Computed values

[HSE06-D3(BJ)//r²SCAN+rVV10] amorphous SiO2 with 4.1 OH per nm², tetrakis(dimethylamido)molybdenum adsorbed, 1.45 nm² cell (remark: not checked against measurements; one patch of a glass that a learned potential made; the slab has a lower form): molecular adsorption energy (negative if bound) = -1.42 eV
[r²SCAN+rVV10] bare Ru(0001), (cyclopentadienyl)trimethoxohafnium adsorbed on a full inhibitor layer of (dimethylamino)trimethylsilane (bound by SiMe3(NMe2) → SiC5H14N* + ½ H2; 1.9 per nm²), less one molecule per cell,, 1.57 nm² cell (remark: not checked against measurements): molecular adsorption energy (negative if bound) = -2.44 eV
[r²SCAN+rVV10] clean Mo(110) surface, pentanenitrile adsorbed, A = 1.12 nm² per cell: molecular adsorption energy (negative if bound) = -3.76 eV
[optB88-vdW//r²SCAN+rVV10] clean W(110) surface, tetrakis(dimethylamido)zirconium adsorbed on a full inhibitor layer of aniline (bound by aniline → C6H6N* + ½ H2; 2.0 per nm²), less one molecule per cell,, A = 1.48 nm² per cell (remark: not checked against measurements): molecular adsorption energy (negative if bound) = -2.35 eV
[r²SCAN+rVV10] disordered RuO2 layer on Ru(0001), with 3.8 OH per nm² (a model of ruthenium's native oxide), pyridine adsorbed, 1.57 nm² cell (remark: not checked against measurements; includes a rearrangement of the surface; one patch of a glass that a learned potential made): molecular adsorption energy (negative if bound) = -1.71 eV
[HSE06-D3(BJ)//r²SCAN+rVV10] Cu2O(100) with 5.6 bridging OH per nm² (a model of copper's native oxide), carrying the product of O-H* + RuO4 → O-RuO3(OH)*, H2 adsorbed, A = 1.43 nm² per cell (remark: not checked against measurements; the precursor's own reaction is doubtful): molecular adsorption energy (negative if bound) = -0.11 eV
[ωB97M-V//r²SCAN+rVV10] hydroxylated monoclinic ZrO2(-111), with 4.5 bridging OH per nm², HfCl4 adsorbed on a full inhibitor layer of acetylacetone (enol) (bound by Hacac + OH* → C5H7O2* + H2O; 3.0 per nm²), less one molecule per cell,, 1.33 nm² cell (remark: not checked against measurements; the reference layer relaxed to a lower form): molecular adsorption energy (negative if bound) = -2.29 eV
[rev-vdW-DF2//r²SCAN+rVV10] clean Cu(111) surface, tetrakis(tert-butoxo)hafnium adsorbed on a full inhibitor layer of ethanol (bound by EtOH → C2H5O* + ½ H2; 4.7 per nm²), less one molecule per cell,, A = 1.48 nm² per cell (remark: not checked against measurements): molecular adsorption energy (negative if bound) = -0.77 eV
[r²SCAN+rVV10] clean Pt(111) surface, MoCl5 adsorbed on a full inhibitor layer of (dimethylamino)trimethylsilane (bound by SiMe3(NMe2) → SiC5H14N* + ½ H2; 1.8 per nm²), less one molecule per cell,, A = 1.67 nm² per cell (remark: not checked against measurements): molecular adsorption energy (negative if bound) = -3.71 eV
[r²SCAN+rVV10] amorphous HfO2 surface bearing 6.7 OH groups per nm², methoxo(methyl)bis(methylcyclopentadienyl)hafnium adsorbed on a full inhibitor layer of (dimethylamino)trimethylsilane (bound by SiMe3(NMe2) + H* → SiC3H9* + C2H7N; 2.5 per nm²), less one molecule per cell,, A = 1.19 nm² per cell (remark: not checked against measurements; one patch of a glass that a learned potential made): molecular adsorption energy (negative if bound) = -1.13 eV
[rev-vdW-DF2//r²SCAN+rVV10] amorphous Ta2O5 with 4.7 OH per nm², carrying the product of O-H* + Ru(dmbd)(CO)3 → O-Ru(CO)3(dmbd·H)*, H2 adsorbed, 1.27 nm² cell (remark: not checked against measurements; one patch of a glass that a learned potential made; the precursor's own reaction is doubtful; the slab has a lower form): molecular adsorption energy (negative if bound) = -0.11 eV
[rev-vdW-DF2//r²SCAN+rVV10] β-Si3N4(0001) with 6.0 OH and 6.0 NH per nm², tricarbonyl(2,3-dimethylbutadiene)ruthenium adsorbed, 1.50 nm² cell (remark: not checked against measurements; the slab has a lower form): molecular adsorption energy (negative if bound) = -0.54 eV
[rev-vdW-DF2//r²SCAN+rVV10] bare TiN(100) surface, (diethylamino)trimethylsilane adsorbed, A = 1.16 nm² per cell (remark: not checked against measurements): molecular adsorption energy (negative if bound) = -0.79 eV
[RPBE//r²SCAN+rVV10] clean Co(0001) surface, tetrakis(dimethylamido)zirconium adsorbed, A = 0.84 nm² per cell (remark: not checked against measurements; crowded by its periodic images): molecular adsorption energy (negative if bound) = 0.75 eV
[HSE06-D3(BJ)//r²SCAN+rVV10] amorphous Al2O3 surface bearing 7.2 OH groups per nm², MoO2Cl2 adsorbed on a full inhibitor layer of hexafluoroacetylacetone (enol) (bound by Hhfac + OH* → C5HO2F6* + H2O; 2.7 per nm²), A = 1.11 nm² per cell (remark: not checked against measurements; one patch of a glass that a learned potential made; the slab has a lower form): molecular adsorption energy (negative if bound) = -0.45 eV
[optB88-vdW//r²SCAN+rVV10] NH2/NH3-terminated AlN(0001), with NH2 on 3/4 and NH3 on 1/4 of the topmost Al atoms, bis(dimethylamino)dimethylsilane adsorbed, A = 1.00 nm² per cell (remark: not checked against measurements; the polar slab has an unscreened field): molecular adsorption energy (negative if bound) = -0.76 eV
[HSE06-D3(BJ)//r²SCAN+rVV10] amorphous TiO2 surface bearing 4.1 OH groups per nm², MoO2Cl2 adsorbed on a full inhibitor layer of 3-hexyne (bound by hexyne + H* → C6H11*; 2.7 per nm²), A = 1.46 nm² per cell (remark: not checked against measurements; one patch of a glass that a learned potential made): molecular adsorption energy (negative if bound) = -0.80 eV
[rev-vdW-DF2//r²SCAN+rVV10] 4H-SiC(0001), with one OH on each top Si atom, MoO2Cl2 adsorbed, 0.98 nm² cell (remark: not checked against measurements; on the hexagonally stacked one of this polytype's two terraces): molecular adsorption energy (negative if bound) = -0.33 eV
[r²SCAN+rVV10] clean Ir(111) surface, tricarbonyl(trimethylenemethane)ruthenium adsorbed, A = 1.02 nm² per cell (remark: the adsorbed molecule has a nearly broken bond): molecular adsorption energy (negative if bound) = -3.61 eV